DFT results

| Compound | Space group | Case | Functional | Remark | Ballistic conductance per unit width at E − E_F = -0.2 eV [G₀/nm] | Ballistic conductance per unit width at E − E_F = -0.1 eV [G₀/nm] | Ballistic conductance per unit width at E − E_F = +0.1 eV [G₀/nm] | Ballistic conductance per unit width at E − E_F = +0.2 eV [G₀/nm] |
|---|---|---|---|---|---|---|---|---|
| Ni1 Si2 | Fm-3m, #225 | freestanding 1.79-nm-thick (100)-oriented thin film, 13 atomic layers, Si-terminated on both sides, T = 300 K, transport along [011] | RPBE on rescaled r2SCAN geometries | not checked against measurements | 14.4 | 15.4 | 16.7 | 16.4 |